Simulation summary

According to HSE06+D3, Nd2S3 (neodymium sulfide) (space group No. 62) has a density of 5.63 g/cm³ and an energy above competing phases of -88 meV/atom. As measured, it has a density of 5.46 g/cm³ (orthorhombic, 298 K). At the DFT-HSE06 level, Bi14O20(SO4) (space group No. 8) shows a theoretical least direct gap of 4.08 eV, a theoretical band gap with spin-orbit coupling of 3.66 eV, a density of 8.31 g/cm³ and an energy above competing phases of -18 meV/atom. According to r²SCAN+rVV10, the (113) surface of Pt5ZnAs (space group P4/mmm) has a work function of 5.28 eV. At the DFT-r2SCAN level, Ca3V2O8 (space group C2/m) shows a formation energy of -3.09 eV per atom. In experiments on Ca3V2O8 (R3c), the formation enthalpy is -3782.5 kJ/mol (298 K). According to DFT-r2SCAN, the (111) surface of antiperovskite Mn3InN (space group Pm-3m) has a work function of 4.52 eV. At the r²SCANh level, Sr24ZrTi7O40 (strontium zirconium titanium oxide) (space group No. 119) shows a density of 4.81 g/cm³ and an energy above competing phases of 90 meV/atom. According to DFT-HSE06, HgAs2 (mercury arsenide) (space group No. 164) has a theoretical least direct gap of 1.43 eV and a theoretical band gap with spin-orbit coupling of 0.51 eV. According to r²SCAN+rVV10, Lu4GeSe3 (space group I4/mmm) has a bulk modulus of 88 GPa.